First-principles data

| Crystal | Space group | Functional | Result |
|---|---|---|---|
| In3CrO6 | R-3 | r2SCAN+U | rms thermal displacement of In atoms parallel to c at 298 K 0.064 angstrom; rms thermal displacement of In atoms normal to the c axis at 298 K 0.061 angstrom; rms thermal displacement of Cr atoms parallel to c at 298 K 0.059 angstrom; rms thermal displacement of Cr atoms normal to the c axis at 298 K 0.057 angstrom; rms thermal displacement of O atoms parallel to c at 298 K 0.075 angstrom; rms thermal displacement of O atoms normal to the c axis at 298 K 0.072 angstrom |
| tetragonal PbZrO4 | I41md | DFT-r2SCAN | rms thermal displacement of Pb atoms parallel to c at 298 K 0.057 angstrom; rms thermal displacement of Pb atoms normal to the c axis at 298 K 0.071 angstrom; rms thermal displacement of Zr atoms parallel to c at 298 K 0.060 angstrom; rms thermal displacement of Zr atoms normal to the c axis at 298 K 0.077 angstrom; rms thermal displacement of O atoms parallel to c at 298 K 0.075 angstrom; rms thermal displacement of O atoms normal to the c axis at 298 K 0.092 angstrom |
| tungsten aluminum boride MAB phase | - | DFT-r2SCAN | rms displacement of B along the a axis at 298 K 0.064 angstrom; rms displacement u_rms of B along [010] at T = 298 K 0.066 angstrom; rms thermal displacement of B atoms parallel to c at 298 K 0.059 angstrom |
| triclinic Dy2Zn(SO4)2(TeO3)2 | P-1 | DFT-r2SCAN | rms displacement of O along the a axis at 298 K 0.111 angstrom; rms displacement u_rms of O along [010] at T = 298 K 0.107 angstrom; rms thermal displacement of O atoms parallel to c at 298 K 0.103 angstrom |
| Ca3NbN3 | Cmcm | DFT-r2SCAN | rms displacement of Ca along the a axis at 298 K 0.084 angstrom; rms displacement u_rms of Ca along [010] at T = 298 K 0.090 angstrom; rms thermal displacement of Ca atoms parallel to c at 298 K 0.082 angstrom; rms displacement of Nb along the a axis at 298 K 0.067 angstrom; rms displacement u_rms of Nb along [010] at T = 298 K 0.065 angstrom; rms thermal displacement of Nb atoms parallel to c at 298 K 0.067 angstrom |
| YAcO2Se | P4mm | DFT-r2SCAN | rms thermal displacement of Se atoms parallel to c at 298 K 0.095 angstrom; rms thermal displacement of Se atoms normal to the c axis at 298 K 0.101 angstrom |
| orthorhombic AgCrSnSe2S2 | Imm2 | DFT-r2SCAN | rms displacement of S along the a axis at 298 K 0.093 angstrom; rms displacement u_rms of S along [010] at T = 298 K 0.093 angstrom; rms thermal displacement of S atoms parallel to c at 298 K 0.092 angstrom |
| MgHgSn2P4 | I-4 | r2SCAN+rVV10 | rms thermal displacement of Mg atoms parallel to c at 298 K 0.117 angstrom; rms thermal displacement of Mg atoms normal to the c axis at 298 K 0.113 angstrom; rms thermal displacement of Hg atoms parallel to c at 298 K 0.143 angstrom; rms thermal displacement of Hg atoms normal to the c axis at 298 K 0.135 angstrom; rms thermal displacement of Sn atoms parallel to c at 298 K 0.096 angstrom; rms thermal displacement of Sn atoms normal to the c axis at 298 K 0.099 angstrom |
| orthorhombic osmium hexafluoride | - | r2SCAN+rVV10 | rms displacement of Os along the a axis at 298 K 0.135 angstrom; rms displacement u_rms of Os along [010] at T = 298 K 0.150 angstrom; rms thermal displacement of Os atoms parallel to c at 298 K 0.156 angstrom; rms displacement of F along the a axis at 298 K 0.178 angstrom; rms displacement u_rms of F along [010] at T = 298 K 0.189 angstrom; rms thermal displacement of F atoms parallel to c at 298 K 0.191 angstrom |
| orthorhombic ScNiGa2 | Cmcm | DFT-r2SCAN | rms displacement of Sc along the a axis at 298 K 0.079 angstrom; rms displacement u_rms of Sc along [010] at T = 298 K 0.077 angstrom; rms thermal displacement of Sc atoms parallel to c at 298 K 0.084 angstrom; rms displacement of Ni along the a axis at 298 K 0.071 angstrom; rms displacement u_rms of Ni along [010] at T = 298 K 0.078 angstrom; rms thermal displacement of Ni atoms parallel to c at 298 K 0.081 angstrom |
| orthorhombic lanthanum gallate | Pnma | DFT-r2SCAN | rms displacement of O along the a axis at 298 K 0.085 angstrom; rms displacement u_rms of O along [010] at T = 298 K 0.080 angstrom; rms thermal displacement of O atoms parallel to c at 298 K 0.080 angstrom |
| FeGaTeO6 | P-31c | r2SCAN+U | rms thermal displacement of Fe atoms parallel to c at 298 K 0.063 angstrom; rms thermal displacement of Fe atoms normal to the c axis at 298 K 0.065 angstrom; rms thermal displacement of Ga atoms parallel to c at 298 K 0.076 angstrom; rms thermal displacement of Ga atoms normal to the c axis at 298 K 0.055 angstrom; rms thermal displacement of Te atoms parallel to c at 298 K 0.055 angstrom; rms thermal displacement of Te atoms normal to the c axis at 298 K 0.048 angstrom |
| orthorhombic MgCuP | Pnma | DFT-r2SCAN | rms displacement of P along the a axis at 298 K 0.077 angstrom; rms displacement u_rms of P along [010] at T = 298 K 0.077 angstrom; rms thermal displacement of P atoms parallel to c at 298 K 0.078 angstrom |
| rhombohedral AuGaS2 | R-3m | DFT-r2SCAN | rms thermal displacement of Au atoms parallel to c at 298 K 0.078 angstrom; rms thermal displacement of Au atoms normal to the c axis at 298 K 0.154 angstrom; rms thermal displacement of Ga atoms parallel to c at 298 K 0.113 angstrom; rms thermal displacement of Ga atoms normal to the c axis at 298 K 0.098 angstrom; rms thermal displacement of S atoms parallel to c at 298 K 0.077 angstrom; rms thermal displacement of S atoms normal to the c axis at 298 K 0.097 angstrom |
| monoclinic K2Sn2Se5 | C2/c | r2SCAN+rVV10 | rms displacement of K along the a axis at 298 K 0.193 angstrom; rms displacement u_rms of K along [010] at T = 298 K 0.172 angstrom; rms thermal displacement of K atoms parallel to c at 298 K 0.151 angstrom; rms displacement of Sn along the a axis at 298 K 0.118 angstrom; rms displacement u_rms of Sn along [010] at T = 298 K 0.135 angstrom; rms thermal displacement of Sn atoms parallel to c at 298 K 0.112 angstrom |
| orthorhombic Sr2CaF6 | Immm | DFT-r2SCAN | rms displacement of Sr along the a axis at 298 K 0.080 angstrom; rms displacement u_rms of Sr along [010] at T = 298 K 0.080 angstrom; rms thermal displacement of Sr atoms parallel to c at 298 K 0.081 angstrom; rms displacement of Ca along the a axis at 298 K 0.089 angstrom; rms displacement u_rms of Ca along [010] at T = 298 K 0.085 angstrom; rms thermal displacement of Ca atoms parallel to c at 298 K 0.082 angstrom |
| zircon-type dysprosium vanadate | - | DFT-r2SCAN | rms thermal displacement of Dy atoms parallel to c at 298 K 0.062 angstrom; rms thermal displacement of Dy atoms normal to the c axis at 298 K 0.070 angstrom; rms thermal displacement of V atoms parallel to c at 298 K 0.058 angstrom; rms thermal displacement of V atoms normal to the c axis at 298 K 0.069 angstrom; rms thermal displacement of O atoms parallel to c at 298 K 0.085 angstrom; rms thermal displacement of O atoms normal to the c axis at 298 K 0.099 angstrom |
| triclinic aluminum orthovanadate | P-1 | DFT-r2SCAN | rms displacement of O along the a axis at 298 K 0.085 angstrom; rms displacement u_rms of O along [010] at T = 298 K 0.087 angstrom; rms thermal displacement of O atoms parallel to c at 298 K 0.089 angstrom |
| Ca3Cu2Zn2As4 | P-3m1 | DFT-r2SCAN | rms thermal displacement of As atoms parallel to c at 298 K 0.097 angstrom; rms thermal displacement of As atoms normal to the c axis at 298 K 0.082 angstrom |
| rhombohedral MnAl2TiO6 | R3 | r2SCAN+U | rms thermal displacement of Mn atoms parallel to c at 298 K 0.082 angstrom; rms thermal displacement of Mn atoms normal to the c axis at 298 K 0.065 angstrom; rms thermal displacement of Al atoms parallel to c at 298 K 0.063 angstrom; rms thermal displacement of Al atoms normal to the c axis at 298 K 0.060 angstrom; rms thermal displacement of Ti atoms parallel to c at 298 K 0.059 angstrom; rms thermal displacement of Ti atoms normal to the c axis at 298 K 0.057 angstrom |
| trigonal NaLi2Ba3H9 | P-3m1 | DFT-r2SCAN | rms thermal displacement of Na atoms parallel to c at 298 K 0.100 angstrom; rms thermal displacement of Na atoms normal to the c axis at 298 K 0.102 angstrom; rms thermal displacement of Li atoms parallel to c at 298 K 0.118 angstrom; rms thermal displacement of Li atoms normal to the c axis at 298 K 0.118 angstrom; rms thermal displacement of Ba atoms parallel to c at 298 K 0.099 angstrom; rms thermal displacement of Ba atoms normal to the c axis at 298 K 0.097 angstrom |
| SrAu2Ga2 | P4/nmm | DFT-r2SCAN | rms thermal displacement of Sr atoms parallel to c at 298 K 0.110 angstrom; rms thermal displacement of Sr atoms normal to the c axis at 298 K 0.105 angstrom; rms thermal displacement of Au atoms parallel to c at 298 K 0.122 angstrom; rms thermal displacement of Au atoms normal to the c axis at 298 K 0.125 angstrom; rms thermal displacement of Ga atoms parallel to c at 298 K 0.118 angstrom; rms thermal displacement of Ga atoms normal to the c axis at 298 K 0.120 angstrom |
| orthorhombic Ba2CaF6 | Immm | DFT-r2SCAN | rms displacement of Ba along the a axis at 298 K 0.091 angstrom; rms displacement u_rms of Ba along [010] at T = 298 K 0.089 angstrom; rms thermal displacement of Ba atoms parallel to c at 298 K 0.089 angstrom; rms displacement of Ca along the a axis at 298 K 0.114 angstrom; rms displacement u_rms of Ca along [010] at T = 298 K 0.100 angstrom; rms thermal displacement of Ca atoms parallel to c at 298 K 0.086 angstrom |
| hexagonal sodium tricyanomelaminate trihydrate | P-62c | r2SCAN+rVV10 | rms thermal displacement of N atoms parallel to c at 298 K 0.157 angstrom; rms thermal displacement of N atoms normal to the c axis at 298 K 0.113 angstrom; rms thermal displacement of H atoms parallel to c at 298 K 0.260 angstrom; rms thermal displacement of H atoms normal to the c axis at 298 K 0.173 angstrom |
| monoclinic scandium oxyfluoride | - | DFT-r2SCAN | rms displacement of F along the a axis at 298 K 0.084 angstrom; rms displacement u_rms of F along [010] at T = 298 K 0.103 angstrom; rms thermal displacement of F atoms parallel to c at 298 K 0.105 angstrom |
| orthorhombic YTeO3(NO3) | Cmce | r2SCAN+rVV10 | rms displacement of Y along the a axis at 298 K 0.076 angstrom; rms displacement u_rms of Y along [010] at T = 298 K 0.106 angstrom; rms thermal displacement of Y atoms parallel to c at 298 K 0.084 angstrom; rms displacement of N along the a axis at 298 K 0.147 angstrom; rms displacement u_rms of N along [010] at T = 298 K 0.109 angstrom; rms thermal displacement of N atoms parallel to c at 298 K 0.106 angstrom |
| triclinic Y2CuGe4O12 | P-1 | DFT-r2SCAN | rms displacement of Y along the a axis at 298 K 0.087 angstrom; rms displacement u_rms of Y along [010] at T = 298 K 0.071 angstrom; rms thermal displacement of Y atoms parallel to c at 298 K 0.083 angstrom; rms displacement of Cu along the a axis at 298 K 0.094 angstrom; rms displacement u_rms of Cu along [010] at T = 298 K 0.109 angstrom; rms thermal displacement of Cu atoms parallel to c at 298 K 0.090 angstrom |
| orthorhombic boron | Pnnm | DFT-r2SCAN | rms displacement of B along the a axis at 298 K 0.056 angstrom; rms displacement u_rms of B along [010] at T = 298 K 0.056 angstrom; rms thermal displacement of B atoms parallel to c at 298 K 0.062 angstrom |
| tetragonal MgZnSnSe4 | I-4 | r2SCAN+rVV10 | rms thermal displacement of Mg atoms parallel to c at 298 K 0.133 angstrom; rms thermal displacement of Mg atoms normal to the c axis at 298 K 0.119 angstrom; rms thermal displacement of Zn atoms parallel to c at 298 K 0.119 angstrom; rms thermal displacement of Zn atoms normal to the c axis at 298 K 0.131 angstrom; rms thermal displacement of Sn atoms parallel to c at 298 K 0.106 angstrom; rms thermal displacement of Sn atoms normal to the c axis at 298 K 0.105 angstrom |
| tetragonal Ba3Nb2O7 | I4/mmm | DFT-r2SCAN | rms thermal displacement of Ba atoms parallel to c at 298 K 0.075 angstrom; rms thermal displacement of Ba atoms normal to the c axis at 298 K 0.083 angstrom; rms thermal displacement of Nb atoms parallel to c at 298 K 0.062 angstrom; rms thermal displacement of Nb atoms normal to the c axis at 298 K 0.055 angstrom; rms thermal displacement of O atoms parallel to c at 298 K 0.081 angstrom; rms thermal displacement of O atoms normal to the c axis at 298 K 0.084 angstrom |
| NASICON-type BaTi4(PO4)6 | - | DFT-r2SCAN | rms thermal displacement of O atoms parallel to c at 298 K 0.097 angstrom; rms thermal displacement of O atoms normal to the c axis at 298 K 0.100 angstrom |
| orthorhombic HgZnS2 | Pna21 | DFT-r2SCAN | rms displacement of S along the a axis at 298 K 0.111 angstrom; rms displacement u_rms of S along [010] at T = 298 K 0.109 angstrom; rms thermal displacement of S atoms parallel to c at 298 K 0.111 angstrom |